Computed values

In the lab, ZrS2 (P-3m1) shows a formation enthalpy of -135.3 kcal/mol, or -1.956 eV/atom (298 K). DFT (LDA) gives ZrS2 (zirconium(IV) sulfide) in P42/nmc a formation energy per atom of -1.58 eV/atom.
DFT-PBE predicts that ordered Si0.5Sn0.5 in Fm-3m (+1.5% biaxial strain in the (001) plane) has a volumetric mass density of 5.246 g cm⁻³, a mean nearest-neighbour distance of 2.822 Å, a minimum first-shell distance around Si of 2.822 Å, a longest Si–X distance (X = first-shell neighbor) of 2.869 Å and a strain along the (001) plane normal of -0.151 %.
DFT-PBE predicts that GeSiCSn in P3m1 (-2.4% uniaxial strain along [11-20]) has a lattice constant a of 3.748 Å, a lattice parameter c of 6.259 Å, a volumetric mass density of 5.129 g cm⁻³, a mean nearest-neighbour distance of 2.110 Å, a minimum first-shell distance around C of 1.916 Å and a longest C–X distance (X = first-shell neighbor) of 1.916 Å.
DFT-PBEsol gives PdNi in P-3m1 (-3% biaxial strain in the (0001) plane, other dimensions held) a near-Fermi-level density of states (DOS, window half-width ≈ 0.2 eV) of 1.841 states/eV per atom, a ⟨v_F⟩ of 2.315 10⁵ m/s, a spin polarisation of the electronic states near the Fermi level of -70.72 %, a largest local spin magnetic moment μ_spin of 0.764 μ_B, an elastic strain energy of 37.18 meV/atom and an avg. in-plane stress (+ = tension) of -17.05 GPa.
MACE-MPA-0 (machine-learned potential) gives ordered AlAs0.8Sb0.2 in Cm an arithmetic mean of the Voigt and Reuss shear moduli of 32.05 GPa, an isotropic Young's modulus in the Voigt–Reuss–Hill (VRH) scheme of 84.09 GPa, a Poisson's ratio (Hill) of 0.312, an empirically predicted hardness H_V of 4.840 GPa, a polycrystalline longitudinal sound velocity of 5.566 km s⁻¹ and a transverse acoustic velocity v_T in polycrystalline form of 2.911 km s⁻¹.
TPSS gives an atomically thin sheet of Ge2Bi2S5 an electron affinity (EA) of 5.17 eV.
DFT (LDA) gives MnFe2Pd4Ni5 in Pmm2 a magnetic moment per atom of 1.16 μB per atom.
DFT-PBE predicts that ordered PbS0.5Se0.5 in R-3m (+1.5% uniaxial strain along [0001]) has a lattice constant a of 4.294 Å, a lattice parameter c of 21.46 Å, a volumetric mass density of 7.636 g cm⁻³, a mean nearest-neighbour distance of 3.038 Å, a minimum first-shell distance around Pb of 3.019 Å and a longest Pb–X distance (X = first-shell neighbor) of 3.097 Å.